Computed values

| formula | space group | theory | bulk modulus K [GPa] | lab value |
|---|---|---|---|---|
| molybdenum hemicarbide | R-3m | DFT (r2SCAN) | 287 | Mo2C (phase not stated): bulk modulus = 307 GPa |
| intermetallic Y2RuIrIn | Imm2 | DFT (r2SCAN) | 115 | - |
| intermetallic BaNiRhCu | R3m | DFT (r2SCAN) | 78 | - |
| lanthanum iron carbide La3FeC4 | C2/m | DFT (r2SCAN) | 90 | - |
| AuSb2Te | R-3m | r2SCAN+rVV10 | 74 | - |
| pyrochlore Nd2Pt2O7 | - | DFT (r2SCAN) | 202 | - |
| Sc3RhGaAl2Sn2 | Amm2 | DFT (r2SCAN) | 93 | - |
| K3NaTh2O6 | C2/c | DFT (r2SCAN) | 63 | - |